Simulation summary

MACE-MPA-0 (machine-learned potential) run on TaWMoS6, neutral S vacancy (next to 1 Ta and 2 W) in a sheet, 27-atom cell, from the pure elements finished: defect formation energy = 2.6 eV
PBE+D3(BJ) run on hexagonal CaAgAs (space group P6_3/mmc), (11-20) slab, 4.4 Å thick layer finished: ionization energy = 3.7 eV
PET-OMat-S (machine-learned potential) run on monoclinic AgInSn (space group Cm) finished: lowest optical phonon at the zone centre (negative if imaginary) = 34.63 cm⁻¹
PBEsol run on ZrGa2-type TiAl2, point defect Hf_Ti, substitution level 1/12 finished: density of states within about 0.4 eV of the Fermi level = 0.477 states/eV per atom
HSE06+D3(BJ)-ATM run on monoclinic Sn2AsPCl2 (space group Pm) finished: calculated band gap = 2.3 eV
PBEsol run on monoclinic TaVO5 (space group P2_1/m), 2D sheet, 2-layer finished: calculated smallest direct gap = 2.145 eV
HSEsol run on rhombohedral ScBiAl2O6 (space group R3) finished: calculated band gap = 4.1 eV
PBEsol run on SnSiGe2 (space group P3m1), (11-20) surface, 6.2 Å film, hydrogen-capped finished: ionization energy = 5.0 eV
PBEsol run on orthorhombic Hf2ZrNbN4 (space group Cmmm) finished: density of states within about 0.4 eV of the Fermi level = 0.345 states/eV per atom
rVV10 run on monoclinic Pb4S3O (space group Pm) finished: density = 7.364 g/cm³, mean distance to the nearest neighbour = 2.673 Å, lattice constant a = 5.993 Å, lattice constant b = 5.884 Å, lattice constant c = 6.017 Å, β of the conventional cell = 91.01 °
PBEsol run on monoclinic Al5InP6 (space group Cm) finished: hole mass (harmonic mean over directions) = 0.320 m_e
PBEsol run on CsCl-type HfOs finished: density of states within about 0.2 eV of the Fermi level = 0.144 states/eV per atom
PBEsol run on orthorhombic PtNi2Al3 (space group Cmmm), (010) slab, 6.2 Å thick layer finished: mean distance to the nearest neighbour = 2.501 Å, distance between the film's outermost nuclei = 4.434 Å, shortest distance between two atoms = 2.441 Å
HSEsol run on rock-salt holmium(III) nitride (remark: not the ground state) finished: net moment = 2.0 μB/atom; vs expt.: saturation moment per atom = 4.6 μB (0 K)
PBEsol run on chalcopyrite silver thioaluminate, point defect Te_S, substitution level 1/16 finished: lattice constant a = 5.671 Å, lattice constant c = 10.53 Å, mean distance from the doped site to its 4 nearest neighbours = 2.642 Å, change in volume per atom = 2.339 %
PBE run on trigonal In2ScAlO4 (space group P-3m1), point defect In_Sc (q = 0), simulation box of 32 atoms finished: mean outward shift of the defect site's first shell of neighbours = 0.067 Å, largest shift of a host atom = 0.067 Å
PBEsol run on Zr3Se4S2, 2D sheet finished: energy of formation = -1.4 eV/atom
rev-vdW-DF2 run on rhombohedral graphite (C) (space group R-3m) finished: lattice constant a = 2.466 Å, lattice constant c = 9.891 Å; vs expt.: a = 2.46 Å (3R graphite)
PBE run on CdZnSeTe (space group R3m), (11-20) surface, 10.9 Å film finished: ionization energy = 5.4 eV
PBE run on cubic cobalt metal (Co) (space group Fm-3m) finished: net moment = 1.7 μB/atom; vs expt.: saturation moment per atom = 1.74 μB (fcc, saturation magnetization)
PBE+D3(BJ) run on monoclinic Zn3SSeTe (space group Cm), (010) slab, 4.1 Å thick layer (remark: doubtful: it includes the strain energy of another functional's geometry) finished: surface energy = 0.4 J/m2
CHGNet 0.3.0 (machine-learned potential) run on CuAu-ordered AlGaN2 finished: energy of mixing from GaN and AlN in the F-43m structure = -16.51 meV/atom
PBEsol run on ScZrGa2 (space group Pmmm), (110) surface, 9.6 Å film finished: mean distance to the nearest neighbour = 2.842 Å, distance between the film's outermost nuclei = 7.391 Å, shortest distance between two atoms = 2.811 Å
PBEsol run on gallium(III) antimonide (GaSb) finished: bulk modulus = 51 GPa; vs expt.: bulk modulus = 56.3 GPa (zincblende)